Calculated properties

1. the reaction WBr2* + H* → WBr* + HBr* on Si-terminated tetragonal WSi2(112): harmonic transition-state theory on r2SCAN+rVV10//rev-vdW-DF2 (remark: the same calculation in rev-vdW-DF2 missed its lab check on barriers; only an estimate, as no saddle converged) log10(kf/s⁻¹) at 200 °C, per site at unit coverages -5.5, log10(kf/s⁻¹) at 300 °C, per site at unit coverages -2.2, log10(kf/s⁻¹) at 400 °C, per site at unit coverages 0.2, log10 of the backward rate constant in site⁻¹ s⁻¹ at 300 °C and unit coverages 12.3
2. CH2CHCH2* → CH2CHCH* + H* on Ir(111): harmonic transition-state theory on RPBE//rev-vdW-DF2 log10 of the rate constant of the forward reaction in s⁻¹ at 200 °C 7.5, log10 of the rate constant of the forward reaction in s⁻¹ at 300 °C 8.3, log10 of the rate constant of the forward reaction in s⁻¹ at 400 °C 8.9, log10 of the backward rate constant in site⁻¹ s⁻¹ at 300 °C and unit coverages 7.6
3. *CH2CC + *O → *CHCC + *OH on Co(0001): harmonic transition-state theory on rev-vdW-DF2 (remark: this method missed its lab check on barriers) log10(kf/s⁻¹) at 200 °C, per site at unit coverages 0.6, log10(kf/s⁻¹) at 300 °C, per site at unit coverages 2.8, log10(kf/s⁻¹) at 400 °C, per site at unit coverages 4.3, log10 of the backward rate constant in site⁻¹ s⁻¹ at 300 °C and unit coverages 6.1
4. Langmuir–Hinshelwood reaction of Rh(acac)2 with atomic oxygen to give Rh(CH3C(O)CHC(CH2)O)(acac)* and OH* on the Rh(111) facet, acac: acetylacetonate: harmonic transition-state theory on rev-vdW-DF2 (remark: this method missed its lab check on barriers) log10(kf/s⁻¹) at 200 °C, per site at unit coverages 3.7, log10(kf/s⁻¹) at 300 °C, per site at unit coverages 5.3, log10(kf/s⁻¹) at 400 °C, per site at unit coverages 6.5, log10 of the backward rate constant in site⁻¹ s⁻¹ at 300 °C and unit coverages 3.7
5. reaction SiBr2I* → SiBr2* + I* on Si-terminated ZrSi2(021) (axes c < a < b): harmonic transition-state theory on rev-vdW-DF2 (remark: this method missed its lab check on barriers) log10 of the rate constant of the forward reaction in s⁻¹ at 200 °C 12.1, log10 of the rate constant of the forward reaction in s⁻¹ at 300 °C 12.1, log10 of the rate constant of the forward reaction in s⁻¹ at 400 °C 12.1, log10 of the backward rate constant in site⁻¹ s⁻¹ at 300 °C and unit coverages 4.5
6. decomposition of adsorbed Ru(CO)3 to adsorbed Ru(CO)2 and adsorbed CO on the Ru(10-15) surface: harmonic transition-state theory on RPBE//rev-vdW-DF2 log10 of the rate constant of the forward reaction in s⁻¹ at 200 °C 13.0, log10 of the rate constant of the forward reaction in s⁻¹ at 300 °C 13.1, log10 of the rate constant of the forward reaction in s⁻¹ at 400 °C 13.1, log10 of the backward rate constant in site⁻¹ s⁻¹ at 300 °C and unit coverages 12.1
7. N2H4* dissociation to NH2NH* and H* on the Mo(110) surface at a Cp precoverage of 1.7 nm⁻², 1.75 nm² cell: harmonic transition-state theory on r2SCAN+rVV10//rev-vdW-DF2 (remark: the same calculation in rev-vdW-DF2 missed its lab check on clean surfaces' barriers) log10 of the rate constant of the forward reaction in s⁻¹ at 200 °C 9.6, log10 of the rate constant of the forward reaction in s⁻¹ at 300 °C 10.2, log10 of the rate constant of the forward reaction in s⁻¹ at 400 °C 10.6, log10 of the backward rate constant in site⁻¹ s⁻¹ at 300 °C and unit coverages -2.9
8. elementary step *PH → *H + *P on the Al/Co-terminated (110) surface of CoAl: harmonic transition-state theory on r2SCAN+rVV10//rev-vdW-DF2 (remark: the same calculation in rev-vdW-DF2 missed its lab check on barriers; the saddle is mainly another motion than the bond's breaking; the slab's lower magnetic state isn't used) log10 of the rate constant of the forward reaction in s⁻¹ at 200 °C 7.3, log10 of the rate constant of the forward reaction in s⁻¹ at 300 °C 8.4, log10 of the rate constant of the forward reaction in s⁻¹ at 400 °C 9.1, log10 of the backward rate constant in site⁻¹ s⁻¹ at 300 °C and unit coverages 2.2
9. Al(CH2CHCH2)I(a) → AlI(a) + CH2CHCH2(a), IrAl(110), Al/Ir termination: harmonic transition-state theory on RPBE//rev-vdW-DF2 log10 of the rate constant of the forward reaction in s⁻¹ at 200 °C 8.5, log10 of the rate constant of the forward reaction in s⁻¹ at 300 °C 9.2, log10 of the rate constant of the forward reaction in s⁻¹ at 400 °C 9.7, log10 of the backward rate constant in site⁻¹ s⁻¹ at 300 °C and unit coverages 4.7
10. reaction HF* → F* + H* on Mo/Si-terminated tetragonal MoSi2(110): harmonic transition-state theory on RPBE//rev-vdW-DF2 log10 of the rate constant of the forward reaction in s⁻¹ at 200 °C 8.7, log10 of the rate constant of the forward reaction in s⁻¹ at 300 °C 9.3, log10 of the rate constant of the forward reaction in s⁻¹ at 400 °C 9.7, log10 of the backward rate constant in site⁻¹ s⁻¹ at 300 °C and unit coverages 1.8, log10 of the reactive sticking probability at 300 °C -4.7
11. SiHBr2(ads) → SiHBr(ads) + Br(ads) on TiSi(210) (Si termination, b < c < a setting): harmonic transition-state theory on rev-vdW-DF2 (remark: this method missed its lab check on barriers) log10 of the rate constant of the forward reaction in s⁻¹ at 200 °C 11.8, log10 of the rate constant of the forward reaction in s⁻¹ at 300 °C 12.0, log10 of the rate constant of the forward reaction in s⁻¹ at 400 °C 12.1, log10 of the backward rate constant in site⁻¹ s⁻¹ at 300 °C and unit coverages 10.9
12. dissociation of adsorbed SiF2N(CH3)2 into adsorbed N(CH3)2 and SiF2 on the Si-terminated C54 TiSi2(111) surface: harmonic transition-state theory on rev-vdW-DF2 (remark: this method missed its lab check on barriers) log10 of the rate constant of the forward reaction in s⁻¹ at 200 °C 5.6, log10 of the rate constant of the forward reaction in s⁻¹ at 300 °C 7.1, log10 of the rate constant of the forward reaction in s⁻¹ at 400 °C 8.1, log10 of the backward rate constant in site⁻¹ s⁻¹ at 300 °C and unit coverages 11.0